Simulation summary

formula & space group & case & functional & remark & result \\
\hline
Li$_{2}$TaNbO$_{6}$ & R$\bar{3}$, No. 148 & - & PBEsol & - & cell length a 5.162 Å; lattice constant c 13.72 Å; density ρ 6.037 g/cm^3; mean distance to the closest neighbouring atom 1.982 Å; minimum distance from Ta to its nearest neighbors 1.983 Å; longest Ta–X distance (X = first-shell neighbor) 1.983 Å \\
Sr$_{2}$ZrSnS$_{6}$ & P$\bar{3}$m1, No. 164 & at 4.5 GPa & PBEsol & - & cell length a 6.542 Å; lattice constant c 5.861 Å; density ρ 4.414 g/cm^3; mean distance to the closest neighbouring atom 2.635 Å; avg. NN distance at the Zr site (6 neighbors) 2.526 Å \\
La2FeScO6 & R-3 & - & PBE & doubtful: the run may have ended in a false, metastable or unconverged electronic or spin state & cell length a 5.637 Å; lattice constant c 13.41 Å; density ρ 6.407 g/cm^3; mean distance to the closest neighbouring atom 2.055 Å; minimum distance from La to its nearest neighbors 2.423 Å; longest La–X distance (X = first-shell neighbor) 2.423 Å \\
Sr2TiSnO6 & P4/mmm & at 16 GPa & LDA & - & cell length a 5.440 Å; lattice constant c 3.860 Å; density ρ 6.364 g/cm^3; mean distance to the closest neighbouring atom 2.060 Å; minimum distance from O to its nearest neighbors 1.874 Å; longest O–X distance (X = first-shell neighbor) 1.973 Å \\